Computed values

Within r²SCAN+rVV10, Tl2Pb(SeO4)2 (R-3m) is found to have an enthalpy of formation of -1.0 eV per atom.